Calculated properties

RPBE//r2SCAN+rVV10 gives the reaction SiH2Cl* → SiH2* + Cl* (decomposition of an adsorbed fragment; the group's Cl moves to a surface Si atom that is three or more bonds from its site, and its Si atom bonds to a surface Si atom that is two bonds from its site) at the two atoms of one dimer (Si-SiH2Cl and Si-Cl) on otherwise unpassivated Si(001)-(2×1) (in-plane supercell area 2.36 nm²) (remark: not checked against measurements; a state with two lone dangling bonds may have a lower, spin-polarized form; the reference surface relaxed to a lower form) a reaction energy of -0.25 eV.